Calculated properties

[r2SCAN meta-GGA] amorphous Ga-Zn mixed oxide with a molar Ga-to-Zn ratio of 1:5, H atom (neighbours Ga at 1.62 Å (which has 3 O), Zn at 1.81 Å (3 O); nearest O at 2.71 and 2.75 Å) at an O vacancy holding two H (charge 0; as two H on metals; the missing O was bonded to 2 Ga and 1 Zn; nearest metals Ga at 1.8 Å, Zn at 2.0 Å, Ga at 2.8 Å, Zn at 3.2 Å and Zn at 3.3 Å) (remark: such values missed their lab check, which had only other elements; a learned potential made the glass; includes a lasting rearrangement of the glass): quadrupole coupling C_Q of ²H = 0.064 MHz, field-gradient asymmetry η = 0.38
[harmonic transition-state theory on rev-vdW-DF2] the reaction MoO2I2* → MoOI2* + O* on Mo(321) precovered with 5.4 Al per nm², 1.11 nm² cell (remark: this method missed its lab check on clean surfaces' barriers; it may split as it lands; may be too fast, as any rise to the separated fragments isn't counted): log10 of the forward rate constant in s⁻¹ (200 °C) = 9.6, log10 of the forward rate constant in s⁻¹ (300 °C) = 10.2, log10 of the forward rate constant in s⁻¹ (400 °C) = 10.6